FePO4 in P1 was studied in r2SCAN meta-GGA, where its net moment equals 0.00 μB/atom.

Li<sub>2</sub>MgSnSe<sub>4</sub> in I-42m was studied in r2SCAN+rVV10, where its volume equals 25.2 Å³/atom.

CoBe in Pm-3m was studied in r2SCAN meta-GGA, where its density equals 6.62 g/cm³, its energy above competing phases equals 4 meV/atom, its cohesive energy equals 4.44 eV/atom and its states at Fermi level equals 0.85 per eV per atom. Measurements on it find a density of 6.307 g/cm³ (X-ray density).

Within PBEsol+DMFT at 600 K, paramagnetic, 1T-FeI<sub>2</sub> (double counting: following, kelvin: 600) is found to have a gap of the paramagnet by DMFT of 3.0 eV, a paramagnet's largest lasting local moment along one axis by DMFT of 3.9 μB and a largest instantaneous local moment along one axis by DMFT of 3.89 μB.

Within DFT (PBE), EuNi2B6 in Cmmm is found to have a shear modulus of 130 GPa and a Young's modulus of 320 GPa.

Within r2SCAN linear response, Monte Carlo, SrCaCo<sub>2</sub>O<sub>5</sub> in Pmmm is found to have a Néel temperature by linear response of 714 K.

Within r2SCAN meta-GGA, Ti3PtO in I4/mcm is found to have a density of 8.67 g/cm³, an energy above competing phases of -8 meV/atom, a cohesive energy of 6.15 eV/atom and a states at Fermi level of 0.71 per eV per atom.

Within r2SCAN meta-GGA, Ba<sub>2</sub>La<sub>3</sub>As<sub>4</sub> in P-3m1 is found to have a volume of 36.6 Å³/atom.